Si3N4/Al0.25Ga0.75N system (polar Al0.25Ga0.75N orientations), N atom (bonded to 1 N at 1.51 Å and 2 Si at 1.80 to 1.90 Å; 3.1 Å from the defect's centre; 2.2 Å into the amorphous Si3N4 from the interface at the N face (000-1) of Al0.25Ga0.75N) at an N dangling bond (backed by two Ga and one Al) (charge +1; 0.6 Å into the Al0.25Ga0.75N from the interface at the N face (000-1) of Al0.25Ga0.75N) in a stack by r2SCAN ΔSCF on HSE06 geometries (remark: atoms' shifts narrowly missed their lab check; one small model of the interface; the defect has rebonded away from its first site; includes this model's interface dipole) => N 1s BE shift (reference: mean line position inside defect-free Al0.25Ga0.75N) 2.12 eV
non-crystalline Ga2O3, O atom (bonded to 3 Ga; 3.54 Å from the defect) at interstitial H (charge -1; as a hydroxyl; nearest metals Ga at 2.5 Å, Ga at 2.5 Å, Ga at 2.7 Å, Ga at 3.2 Å and Ga at 3.2 Å) by r2SCAN meta-GGA (remark: not checked against measurements; a learned potential made the glass; metals trap two of the electrons; without the cell's charged background, about 0.2 eV higher per unit of positive charge; with the core hole its sign may differ) => O 1s binding energy shift without final-state effects, relative to the O average in the defect-free film 0.01 eV, initial-state O 1s core-level binding energy shift relative to the same atom in the defect-free structure 0.02 eV
CH2CF2* → CHCF2* + H* on Rh(100) by RPBE//rev-vdW-DF2 => activation barrier relative to the adsorbed reactant 0.65 eV, transition-state energy relative to the gas-phase reactant 0.10 eV
(0001)-oriented β-Si3N4 with 6.0 NH2 and 6.0 NH surface species per nm², band of the N-H stretch of weakly hydrogen-bonded NH bonded to Hf and Si (one mode per cell) at the reacting site after the step N-Hf(NH2)(NEtMe)2* + NH3 → N-Hf(NH2)2(NEtMe)* + HNEtMe (earlier: Hf(NEtMe)4 binds at N-H and loses NEtMe as HNEtMe, then NH3 replaces the grafted group's NEtMe with NH2, releasing HNEtMe), A_cell = 1.5 nm² by r2SCAN+rVV10 (remark: such values missed their lab check in r2SCAN+rVV10; the product may have lower forms) => ν̃_harm 3522 cm^-1, ν̃_harm with H replaced by ²H 2574 cm^-1
bare W(110), ordered monolayer of the alcohol C10H5F17O (R-OH → RO* + ½ H2, R = 1H,1H,2H,2H-perfluorodecyl), 3.54 molecules per nm², 1 per cell by rev-vdW-DF2 (remark: not checked against measurements) => energy of reaction per attached molecule starting from the unfunctionalised substrate and the gas (negative if downhill) -2.18 eV, grafting energy per unit area from the vapour onto the ungrafted surface (negative = favourable) -7.7 eV/nm², Φ_bare 5.07 eV
amorphous In-Ga-Zn oxide (In:Ga:Zn = 1:3:6), Ga atom (bonded to 4 O; 3.56 Å from the defect) at an O vacancy holding two H (charge 0; as two H on metals; the missing O was bonded to 1 Ga and 3 Zn; nearest metals Ga at 1.6 Å, Zn at 2.1 Å, Zn at 2.2 Å, Zn at 2.7 Å and Zn at 3.4 Å) by r2SCAN meta-GGA (remark: not checked against measurements; a learned potential made the glass; with the core hole its sign may differ) => Ga 1s binding energy shift without final-state effects, relative to the Ga average in the defect-free film -0.30 eV, initial-state Ga 1s core-level binding energy shift relative to the same atom in the defect-free structure -0.21 eV
cleavage of the Al–N bond by HF in water for the AlCl2(H2O)-NHAl(OH)2(H2O) cluster model of AlN, 1 M etchant, 3 more waters treated explicitly, bond from the metal to the incoming group forms first by ωB97M-V/SMD//B3LYP-D4 (remark: this method missed its lab check; the metal has fewer neighbors than in many solids, so may react far more easily than its film; the metal may hold too few waters; ωB97M-V's barriers on metals are below measured ones; forms with a further bridge, which can be much lower, were left out) => overall free-energy barrier ΔG‡ (25 °C, largest climb from the reactants or any earlier minimum) 63.4 kJ mol⁻¹, log10 of the per-bond transition state theory rate in s⁻¹ at 25 °C in 1 M etchant 1.7
non-crystalline In–Ga–Zn oxide with [In]:[Ga]:[Zn] = 4:1:1, In atom (neighbours O at 2.15, 2.16, 2.18, 2.26, 2.28 and 2.31 Å; nearest metal In at 3.14 Å; 2.4 Å from the defect) at an O vacancy with one H 4.2 Å away (charge 0; as H on metal; the missing O was bonded to 1 In and 2 Ga; the metals nearest to the vacant site are In at 1.9 Å, Zn at 2.0 Å, In at 2.4 Å, In at 2.5 Å and Ga at 3.4 Å) by HSE06 on r2SCAN geometries (remark: not checked against measurements; a learned potential made the glass; the structure isn't a minimum in HSE06; this method's Ga and In couplings were 30 to 70% too small in two measured radicals; the isotropic part lacks core polarization; this form is never the stable one in HSE06) => isotropic hyperfine constant A_iso of ¹¹⁵In -30.5 MHz, principal ¹¹⁵In hyperfine coupling constant of least magnitude -28.8 MHz, ¹¹⁵In hyperfine interaction along the principal axis of second-strongest coupling -30.9 MHz, largest-magnitude principal value of the ¹¹⁵In hyperfine tensor -31.8 MHz
hydroxylated α-Al2O3(0001) slab bearing 15.3 bridging OH per square nanometer of surface, band of the bend of OH bonded to two Al and Ru (mixed with the bend of OH bonded to two Al; the highest in wavenumber of 3 such; one mode per cell) at the reacting site after the step O-H* + Ru(EtCp)2 → O-Ru(EtCp)* + EtCpH, A_cell = 1.4 nm² by GGA-PBEsol (remark: not checked against measurements; the product may have lower forms) => out-of-plane IR intensity per cell 12 km/mol
amorphous SiO2 slab bearing 4.1 OH per square nanometer of surface, band of the antisymmetric C-H stretch of CH3 bonded to N (the 2nd highest in wavenumber of 3 such; 2 modes per cell) at the reacting site before the step O-H* + (O)2Hf(NEtMe)2* → (O)3Hf(NEtMe)* + HNEtMe (earlier: Hf(NEtMe)4 binds at O-H and loses NEtMe as HNEtMe, then the grafted group loses NEtMe as HNEtMe to another O-H), A_cell = 1.5 nm² by rev-vdW-DF2 (remark: one small patch, and a learned potential made the glass) => mean internuclear distance r of the bonds taking part in the stretch 1.106 Å
wurtzite AlN (P63mc), S on N's site next to Ti on Al's site, charge 0, spin 1, about C3v symmetry, nucleus: Al with 3 N at 1.85 to 1.87 Å and 1 S at 2.20 Å, 3.76 Å from the atom with the most spin, mean of 3 alike by r2SCAN on HSE06 geometries => quadrupole coupling constant C_Q(²⁷Al) 9.09 MHz, spin-up minus spin-down electron count in the atom's Voronoi cell 0.017 electrons
Mo at a (11-21)[1-100] STGB in hcp Ru, substitutional at Ru site, 1.19 solute atoms/nm² by PBEsol + Landauer transport (remark: the same calculation in r2SCAN missed its lab check on pure metals' clean boundaries; may not be converged) => added area-specific resistance vs. the undoped boundary 0.029 fΩ m², area-normalized resistance 0.427 fΩ m², ⟨R⟩, average electron reflection probability 40.0 %, ballistic Landauer conductance per unit area 0.9363 ×10¹⁵ S/m²